PBEsol predicts that the Ti2Te3 (010) surface (C2/m, no. 12) (7.5 Å thick film) has a specific surface energy of 0.88 J/m².
r2SCAN gives the AuBaO2 (10-10) surface (R-3m, no. 166) (10.9 Å thick film) a specific surface energy of 0.62 J/m².
r2SCAN gives the (010) surface of Y2FeNiGe4 (Amm2) (4.1 Å film) (remark: doubtful: the cells may differ in a second way, such as a distortion that only some of them made, so their differences needn't come from the stated change) a specific surface energy of 1.20 J/m².
LDA predicts that the Ga2IrSr2 (010) surface (C2/m, no. 12) (8.7 Å thick film) (remark: doubtful: it includes the strain energy of another functional's geometry) has a specific surface energy of 1.10 J/m².
PET-OMat-S (machine-learned potential) gives the (100) surface of SmRuGe (P4/nmm) (8.5 Å film) a specific surface energy of 1.29 J/m².
PBEsol predicts that the SnRuMnTi (110) surface (F-43m, no. 216) (4.3 Å thick film) (remark: doubtful) has a specific surface energy of 1.78 J/m².
HSE06 gives the (010) surface of CuPS (Pnma) (7.1 Å film) (remark: doubtful: it includes the strain energy of another functional's geometry) a specific surface energy of 0.54 J/m².
vdW-DF-cx predicts that the Al2NiPt (110) surface (Fm-3m, no. 225) (10.5 Å thick film) (remark: doubtful: it includes the strain energy of another functional's geometry) has a specific surface energy of 1.64 J/m².
LDA gives the (100) surface of Fe2NiAs (I4/mmm) (3.5 Å film) (remark: doubtful: it includes the strain energy of another functional's geometry) a specific surface energy of 2.04 J/m².
WC predicts that the Ni4Pt3 (010) surface (Immm, no. 71) (7.1 Å thick film) (remark: doubtful: it includes the strain energy of another functional's geometry) has a specific surface energy of 2.72 J/m².
HSE06 predicts that the (010) surface of Hf2ZrIn3 (Cmmm) (19.7 Å film) (remark: doubtful: it includes the strain energy of another functional's geometry) has a specific surface energy of 1.43 J/m².
PET-OMat-S (machine-learned potential) gives the SnIrHf (110) surface (F-43m, no. 216) (4.5 Å thick film) a specific surface energy of 1.34 J/m².
PBEsol gives a (010) slab of rhodium sesquioxide (Rh2O3) (Pbcn, no. 60) (7.7 Å thick film) a specific surface energy of 1.82 J/m².
PET-OMat-S (machine-learned potential) predicts that the (010) surface of NpPt (Cmcm) (20.6 Å film) has a specific surface energy of 0.86 J/m².
r²SCAN+D3(BJ) predicts that the ZnMg5 (11-20) surface (P-6m2, no. 187) (6.3 Å thick film) (remark: doubtful: it includes the strain energy of another functional's geometry) has a specific surface energy of 0.93 J/m².
LDA gives the Ga2Ni3Mn (10-10) surface (P-3m1, no. 164) (10.5 Å thick film) (remark: doubtful: it includes the strain energy of another functional's geometry) a specific surface energy of 2.31 J/m².
HSE06 predicts that the In3PAs2 (10-10) surface (P-3m1, no. 164) (13.7 Å thick film) (remark: doubtful: it includes the strain energy of another functional's geometry) has a specific surface energy of 0.66 J/m².
PET-OMAD-S (machine-learned potential) predicts that the (101) surface of Ca5Au4In (P4/mmm) (10.5 Å film) has a specific surface energy of 0.91 J/m².
PBEsol gives the AlTiZrSc (100) surface (P4/nmm, no. 129) (6.2 Å thick film) a specific surface energy of 1.71 J/m².
r2SCAN gives the ordered Sc2CS0.5Se0.5 (11-20) surface (P-6m2, no. 187) (5.2 Å thick film) a specific surface energy of 1.79 J/m².
PET-OMat-S (machine-learned potential) predicts that the (001) surface of MoNi3 (Pmmn) (4.4 Å film) has a specific surface energy of 2.18 J/m².
PBEsol+D3(BJ) predicts that the WU2 (100) surface (I4/mmm, no. 139) (8.5 Å thick film) has a specific surface energy of 3.79 J/m².
SevenNet-l3i5 (machine-learned potential) predicts that the (100) surface of NbPd8 (I4/mmm) (4.1 Å film) has a specific surface energy of 1.59 J/m².
LDA gives the FeSb2O6 (100) surface (P42/mnm, no. 136) (7.0 Å thick film) (remark: doubtful: it includes the strain energy of another functional's geometry) a specific surface energy of 1.31 J/m².